First-principles data

At the r2SCAN+rVV10 level, MoW3Se2S6 (space group #194) shows a D_calc of 7.35 g/cc, an energy above the convex hull of competing phases of 13 meV/atom and an atomisation energy per atom of 5.45 eV/atom.